Calculated properties

1. tetragonal lanthanum oxytelluride(101) slab [I4/mmm, no. 139], top layer half a layer of Te, then O: r2SCAN meta-GGA outward displacement of the outermost Te atoms relative to the slab centre -0.27 Å
2. BaFe2Se3 [Pmc21], (010) surface, ending in Se over Se and 2 Fe: r²SCAN+rVV10 outward displacement of the outermost Se atoms relative to the slab centre -0.29 Å
3. orthorhombic yttrium molybdate(011) slab [Pbcn, no. 60], top layer O (out of 3 O), then O, MoO, O, O, O, 2 O (out of 3 O) and O: r2SCAN meta-GGA surface energy γ 0.6 J/m²
4. rhombohedral SrNiF₆ [R3̄m, no. 166], vacant F site: HSE06 hybrid DFT transition level ε(+1/0) measured from the VBM 1.03 eV, donor ionization energy (+1/0) 2.91 eV
5. Mn4B2S6O25 [P-3], (10-10) surface, ending in 2 O over O, from the bulk band edges: r²SCAN+U ionization potential (IP) 8.8 eV
6. ZnAl2Se4 [I-4], N on Se's site: r²SCAN with HSE06 band edges transition level ε(+1/0) measured from the VBM 0.07 eV, donor ionization energy (+1/0) 3.23 eV, acceptor ionization energy (0/-1) 0.85 eV, transition level ε(0/-1) measured down from the CBM 2.45 eV
7. C4H4CaO6 [C2/c], F on O's site, site 8f at 0.1 0.46 0.8: HSE06 hybrid DFT transition level ε(+1/-1) measured from the VBM 2.77 eV, transition level ε(+1/-1) measured down from the CBM 3.54 eV
8. orthorhombic Y₁₁Ni₄In₉(100) slab [Cmmm, no. 65], top layer 2 In (out of Ni₂In₂), then half a layer of Y, Y, 2 Ni (out of Ni₂In₂) and 2 In: r2SCAN meta-GGA surface energy γ 1.3 J/m²
9. monoclinic hafnium dioxide [P2₁/c, no. 14], Sr dopant on a Hf site adjacent to a F dopant on an O site: PBE0 pairing energy for (F_O–Sr_Hf)′ formed from F_O• + Sr_Hf′′ (positive if bound) 1.01 eV
10. trigonal BaCaAu₂In₂(0001) slab [P3̄m1, no. 164], top layer half a layer of Ba, then AuIn: r2SCAN meta-GGA vacuum work function 1.7 eV
11. Sr₀.₃₈₁Ba₀.₆₁₉TiO₃ [Pm3̄m, no. 221], disordered solid solution: r2SCAN meta-GGA (remark: The cell didn't keep the structure that is given, since the atoms of one kind of site moved 0.11 Å together, so its values are those of a distorted form) formation energy -3.4 eV atom⁻¹
12. rhombohedral CsPrS₂ [R3̄m, no. 166], P dopant on a S site, growth conditions most conducive to defect formation: r²SCAN+rVV10 with HSE06 band edges (remark: further charges may be stable) defect formation energy at the valence band maximum (q = +3) -1.03 eV, defect formation energy at the valence band maximum (q = +2) -0.08 eV, defect formation energy at the valence band maximum (q = +1) 0.81 eV, defect formation energy at the valence band maximum (q = 0) 1.58 eV, defect formation energy at the valence band maximum (q = -1) 2.98 eV